Simulation summary

[PBEsol] Mg6Ti11BiO30 (space group P1): largest local magnetic moment (spin contribution) = 0.145 Bohr magnetons
[HSE06] NbCoAl (space group Pnma), (001) slab, 10.9 Å film: computed electronic band gap = 0.00 eV
[r2SCAN] ScHfSn (space group P4/nmm), (100) slab, 12.5 Å film: density of states N(E) averaged over approximately EF ± 0.2 eV = 0.882 states/eV per atom
[HSE06+D3(BJ)] Ta2S (space group P4/nmm), sheet, 2 layers: work function Φ = 3.79 eV
[HISS] KTcO3 (space group P21/m), (001) surface, 6.5 Å film: EA = 1.90 eV
[HSEsol] Y4ZnAl3 (space group P4/mmm), (110) slab, 12.4 Å film (remark: doubtful: it includes the strain energy of another functional's geometry): surface formation energy = 1.28 J m-2
[PBEsol] Nb3Mn2Ru (space group P4/mmm), W substituting for Nb (next to 8 Mn and 6 Nb), 1 in 12: density of states N(E) averaged over approximately EF ± 0.4 eV = 1.028 states/eV per atom
[PBEsol+U] NbVO5 (space group P21/m), (010) slab, 3.7 Å film: ionisation energy = 6.82 eV
[PBEsol] ZrCo2P2 (space group P-3m1), (11-20) surface, 3.6 Å film: density of states N(E) averaged over approximately EF ± 0.2 eV = 1.178 states/eV per atom
[r2SCAN+SOC] Y2PdGe (space group Amm2), (010) slab, 11.6 Å film: work function Φ = 3.34 eV
[PBEsol] U2Ru2Sn (space group P4/mbm): volume per atom = 19.2 A^3/atom
[SevenNet-l3i5+D3(BJ) (machine-learned potential)] Zn4SeTe2S (space group P1): volume per atom = 24.7 A^3/atom
[rev-vdW-DF2] Sr2Ru2As2N (space group C2/m), Ge substituting for As, 1 in 8 (remark: doubtful: it includes the strain energy of another functional's geometry): substitution energy = 0.41 eV
[LDA] ordered Al0.5Ga0.5Te (space group Cm): hole effective mass mh* harmonically averaged over directions = 0.221 m0, energy relative to the composition-weighted average of GaTe and AlTe in their R-3m forms = -15.52 meV atom⁻¹
[r2SCAN+rVV10] Hf3Zr2Mn (space group Cmmm), (100) slab, 9.7 Å film: density of states N(E) averaged over approximately EF ± 0.2 eV = 1.199 states/eV per atom
[evGW0@r2SCAN] Mg2GeSe4 (space group I-42m): computed widest gap in the density of states around EF = 3.661 eV, computed energy gap between occupied and unoccupied states = 3.661 eV; vs measured: Mg2GeSe4 (orthorhombic, Pnma): band gap = 2.02 eV (single crystal)
[HSE06] CaAu2In (space group P63/mmc), (10-10) slab, 12.2 Å film (remark: doubtful: it includes the strain energy of another functional's geometry): surface formation energy = 1.01 J m-2
[PBEsol] KCd2F5 (space group Immm), (100) surface, 8.7 Å film: ionisation energy = 6.83 eV
[PET-OMat-S (machine-learned potential)] Ca2PtSi (space group R3m), neutral V_Ca (site 1 of 2), 28-atom cell, from the pure elements: formation energy E_f = 1.99 eV
[AM05] ZrNiSi (space group Pnma), neutral P interstitial, 24-atom cell: density of states N(E) averaged over approximately EF ± 0.4 eV = 0.500 states/eV per atom
[HSE06] TaFeB4 (space group P6/mmm), (11-20) slab, 7.7 Å film: net spin moment = 0.37 μB/atom
[PBEsol] orthorhombic magnesium metasilicate perovskite, Sn_Si, 12.5% Sn: computed widest gap in the density of states around EF = 4.837 eV, computed energy gap between occupied and unoccupied states = 4.837 eV; vs measured: undoped MgSiO3 (enstatite, Pbca): band gap = 8.8 eV (300 K, normal-incidence specular reflectance)
[r2SCAN] PtSiSb (space group Pbca), neutral Sb_Pt, 24-atom cell, from the pure elements: formation energy E_f = 4.42 eV
[HSE06] FeRh2S4 (space group I41/amd), Cr substituting for Fe, 1 in 4: total magnetic moment per cell = 16 Bohr magnetons, largest local magnetic moment (spin contribution) = 3.415 Bohr magnetons
[HSE06] Y2ScZn (space group P4mm), (110) slab, 12.1 Å film: computed electronic band gap = 0.00 eV
[r2SCAN] LaY4Al2 (space group R-3m), (10-11) surface, 9.0 Å film: average nearest-neighbor distance ⟨dNN⟩ = 2.947 angstrom, height difference between the highest and lowest nuclei in the film = 7.491 angstrom, shortest interatomic contact = 2.648 angstrom
[HSE06] ordered Hg0.25Zn0.75Te (space group Pm), Cl_Te (site 1 of 4), 1 in 16: computed widest gap in the density of states around EF = 1.229 eV, computed energy gap between occupied and unoccupied states = 0.000 eV
[r2SCAN] MgSc2Sn (space group P4/mmm): a-axis lattice constant = 4.540 angstrom, unit-cell edge length c = 4.309 angstrom
[HSE06] V3B2 (space group P4/mbm), Cu_V (6-fold site), 16.7% Cu: density of states N(E) averaged over approximately EF ± 0.4 eV = 0.365 states/eV per atom
[PET-OMat-S (machine-learned potential)] Mg3CuAl3Ge2 (space group P-62m): single-crystal elastic constant C44 = 31.72 GPa, Poisson's ratio (Hill) = 0.290, longitudinal sound velocity vl (polycrystalline) = 5.497 km s⁻¹, isotropic aggregate VS = 2.988 km s⁻¹, Debye temperature derived from elastic moduli = 380.9 K
[r2SCAN] BaPtPd2Ga4 (space group R-3m), neutral N interstitial, 32-atom cell, from the pure elements: formation energy E_f = 0.95 eV
[MACE-MPA-0 (machine-learned potential)] Ti4WCo3 (space group P4/mmm), (110) slab, 4.3 Å film: surface formation energy = 1.96 J m-2